DFT results

crystal & space group & system & method & remark & result \\
\hline
Zn3Cd2S5 & Cm & neutral missing Cd atom (v(Cd)) (site 1 of 2), calculated in a cell of 30 atoms & SOGGA11 & doubtful: the moment doesn't fit the electron count, so bands are partly filled on this k-mesh & computed largest energy gap near the Fermi level 2.140 eV; computed HOMO-LUMO gap 0.000 eV \\
SnMn3 & - & thin (10-10)-oriented layer, thickness of about 9 Å, with substitution of the outermost Sn by Pb & PBEsol+DMFT & - & largest persistent d-electron local moment in the paramagnet 2.672 μB; maximum instantaneous local moment of a d shell 3.097 μB \\
ZrNbNO3 & P21 & (100) surface, 14.9 Å film & OFR2 & - & computed E_g 2.66 eV \\
CuAgY (1 1 0) & I4mm & 7.5 Å slab & PBEsol & - & work function 3.55 eV \\
YFeIrSi2 & I-4m2 & Co substituting for Fe, 1 in 5 & MACE-MPA-0 (machine-learned potential) & - & substitutional energy -0.29 eV \\
MoNb4Ta4 & - & thin (110)-oriented layer, thickness: approx. 14 Å, indexing: ordered cell, substitution: Ti for outermost Nb & r2SCAN & doubtful & work function 4.20 eV \\
Mo3VGe8 & Immm & - & mBEEF & doubtful: it includes the strain energy of another functional's geometry & MoGe2–VGe2 mixing energy (I4/mmm endmembers as reference) -2.652 meV/atom \\
Al2In2PSb3 & Cmm2 & - & TASK & - & hole conductivity effective mass (directional harmonic mean) 0.194 m_0 \\